## Ba₂Sn₃O₈(110) slab in C2/m, film 17.1 angstroms in thickness
DFT-PBEsol results
ionization potential: 5.0 eV

## AlP(001) slab in P4₂/mnm, film 15.6 angstroms in thickness
WC results
ionization potential: 5.5 eV

## Pt₃TeS₄Se, neutral Te_{Se} in a sheet, 36-atom supercell
DFT-PBEsol results
remark: doubtful
ionization potential: 5.3 eV

## SrTe(101̄0) slab in P6₃/mmc, film 8.0 angstroms in thickness
DFT (r2SCAN) results
ionization potential: 5.4 eV

## monoclinic InNbO₄(001) slab, film 5.1 angstroms in thickness
DFT (r2SCAN) results
ionization potential: 7.2 eV

## BaTlAs in P3m1, (11-20) surface, 6.9 Å film
DFT (r2SCAN) results
ionization potential: 3.4 eV

## CuGaOS(001) slab in P2₁/c, film 14.7 angstroms in thickness
DFT-PBEsol results
ionization potential: 4.9 eV

## SrAg₂Te₂(110) slab in C2/c, film 9.7 angstroms in thickness
DFT (r2SCAN) results
ionization potential: 4.7 eV

## ScOI, sheet
vdW-DF-cx results
ionization potential: 5.8 eV

## NbTeSeI₂ in C2/m, atomically thin sheet, 1L
HSE06+D3 results
ionization potential: 5.4 eV

## Ba₂NH(112̄0) slab in P3̄m1, film 9.6 angstroms in thickness
SCAN results
ionization potential: 1.9 eV

## K₂PbSeTe(010) slab in P2₁/m, film 13.5 angstroms in thickness
TASK results
ionization potential: 4.0 eV